ordered Sn0.5Ge0.5O2 (P2_1/c, no. 14)
functional: PBE
d_min(Sn–first shell): 2.060 angstrom
distance from tin to the furthest atom in its first coordination sphere: 2.098 angstrom

K2BaSnO4 (potassium barium tin oxide) (C2/m, no. 12)
functional: PBEsol
d_min(Sn–first shell): 2.057 angstrom
distance from tin to the furthest atom in its first coordination sphere: 2.229 angstrom

SnGe13 (tin germanide) (Cm, no. 8)
functional: PBE
d_min(Sn–first shell): 2.620 angstrom
distance from tin to the furthest atom in its first coordination sphere: 2.656 angstrom

S1 Se1 Sn1 (Cm, no. 8)
functional: PBE+D3(BJ)
d_min(Sn–first shell): 2.592 angstrom
distance from tin to the furthest atom in its first coordination sphere: 2.714 angstrom